First-principles data

1. Mg3Gd(110) slab in Fm-3m, #225, 5.1 Å film: optB86b-vdW+U+SOC (remark: not the ground state) work function φ 3.5 eV
2. TaPt in P4/mmm, (101) surface, 4.6 Å film: r2SCAN+SOC work function φ 4.8 eV
3. Mg2NiCu3 in R-3m, #166, aluminum-on-magnesium substitution, 1 in 8: vdW-DF3-opt2 (remark: doubtful: it includes the strain energy of another functional's geometry) ΔE_sub 0.0 eV
4. Na2SnCl4 in Cmmm, #65: DD-r2SCANH calculated E_gap 5.0 eV
5. PbZr3O7 in P2_1/m, #11, nitrogen-on-oxygen substitution (site 6 of 7), 1 in 28: r2SCAN net magnetic moment of the simulation cell (spin only) 1 μ_B, maximum atom-resolved spin moment 0.119 μ_B
6. Ti4CuAl5 in P3m1, #156, neutral vacant aluminum site (site 5 of 5), 40-atom cell: r2SCAN electronic density of states near the Fermi level (within about 0.4 eV) 0.712 states/eV per atom
7. Ca2InBi5 in I4/mmm, #139: PBEsol electronic density of states near the Fermi level (within about 0.4 eV) 0.490 states/eV per atom
8. Ta4FeZn(101) slab in P4/mcc, #124, 7.8 Å film: r2SCAN nearest-neighbor distance averaged over all atoms 2.467 Å, z_max − z_min of the slab's atomic positions 6.273 Å, min. internuclear distance 2.285 Å
9. Y2ScZr3N6(010) slab in C2/m, #12, 9.8 Å film: HISS+SOC calculated E_gap 0.0 eV
10. UBN(100) slab in Cmcm, #63, 3.5 Å film: r2SCAN+SOC work function φ 3.2 eV
11. La6RuPt2Pd in R3, #146, neutral interstitial hydrogen atom, 30-atom cell: r2SCAN electronic density of states near the Fermi level (within about 0.4 eV) 0.771 states/eV per atom
12. Ba3V2O8 in R-3m, Ti substituting for V, 1 in 4: r2SCAN net magnetic moment of the simulation cell (spin only) 1 μ_B, maximum atom-resolved spin moment 0.323 μ_B